DFT results

C10H6S2 (P-1), at 1 GPa | M05-2X | theoretical band-gap energy 5.58 eV
GaSCl (Amm2) | rev-vdW-DF2 | volume 26.2 Å3/atom
ZrAl3-type Pd3In, -1% (001) biaxial strain | LDA | theoretical band-gap energy 0.00 eV
LuCr4Cu3O12 (Im-3, no. 204) | HSE (remark: doubtful) | highest spin moment of any atom 2.267 μ_B
Pd4Al3Ga3 (Pc, no. 7) | PET-OMAD-S (machine-learned potential) | Debye temperature (elastic) 354.5 K
Ni3Ti-type TiPt3, +1% (0001) biaxial strain | PET-OMAD-S (machine-learned potential) | strain energy 3.990 meV/atom | avg. in-plane stress (+ = tension) 4.215 GPa
AmI2 (P2_1/c, no. 14) | HISS | theoretical band-gap energy 2.69 eV
Nb2Pd (P4/nmm, no. 129) | GGA-PBEsol | DOS near EF (about ±0.2 eV) 0.832 states/eV per atom
BaCdTiSe4 (P2_1/m, no. 11) | M06-2X | theoretical band-gap energy 4.74 eV
SnGeSSe3 (P3m1, no. 156), +1.6% (0001) biaxial strain | HSE12s | theoretical Eg^dir 1.122 eV
Co3Ir2Si5 (P4/mmm, no. 123) | r²SCAN+rVV10 | net spin moment 0.25 μB per atom
NaGaBi (C2/m) | TASK | DOS near EF (about ±0.2 eV) 0.026 states/eV per atom
CH8N4O4S (P-1, no. 2), at p = 0.5 GPa | r²SCAN+rVV10 | volume 8.2 Å3/atom
Ti4NiGaN2 (P-6m2) | r²SCAN | cell parameter a 2.973 Å | c 12.94 Å | mass per unit volume 5.832 g/cm³ | mean nearest-neighbour distance 2.230 Å | shortest Ga–neighbor distance in the first coordination shell 2.765 Å | maximum first-shell Ga–neighbour separation r_max 2.973 Å
Rh2AgGe (Pm-3m, no. 221) | SevenNet-l3i5 (machine-learned potential) | volume 14.9 Å3/atom
LaCo12B6 (R-3m, no. 166) | r²SCAN | net spin moment 0.49 μB per atom; vs experiment: saturation moment per atom = 0.285 μB (5 K, at 5 T)
Pb4Sn2S3Se3 (Cm, no. 8), -0.5% (100) biaxial strain | r²SCAN | volume 27.7 Å3/atom
Pd4InSn2Sb (I4/mmm, no. 139) | vdW-DF2 | volume 23.9 Å3/atom
KVCl6 (F-43m, no. 216), under uniaxial strain of -1% in the [111] direction | HSE | volume 30.1 Å3/atom
Ta3Pd (Pm-3n) | SevenNet-0 (machine-learned potential) | formation energy from the elements -0.16 eV/atom
Pb4MgSe2Te3 (I4mm) | HSE | volume 31.1 Å3/atom
rock-salt GaTe (Fm-3m, no. 225), at p = 4 GPa | GGA-PBEsol | theoretical band-gap energy 0.00 eV; vs experiment: GaTe (layered, C2/m) at ambient pressure: band gap = 1.66 eV (300 K)
Ni5AuIn2 (I4/mmm, no. 139) | PBEsol+SOC | net spin moment 0.06 μB per atom
BaNb4O6 (P4/mmm, no. 123) | GGA-PBEsol | volume 12.9 Å3/atom